{"formula": "free-standing (001) slab of polar orthorhombic (Pca21) HfO₂ with 6 cation layers", "case": "c as the polar axis, (1×2) cell, adsorbates: 2 OH⁻ (positive face) and 2 H⁺ (negative face), defects per 52 Å² cell: 2 Sc_Hf and 1 V_O, dopant site: outermost cation layer at the positive polar face", "xc": "r²SCAN+rVV10", "remark": "not checked against measurements", "mean effective coordination number of Sc": 4.45, "mean bond length of Sc [Å]": 2.040, "mean Bader charge of Sc [e]": 2.07, "shortest distance from Sc to Sc [Å]": 3.49, "shortest distance from Sc to O vacancy [Å]": 2.20, "mean change in the bond vectors far from the dopants [Å]": 0.01}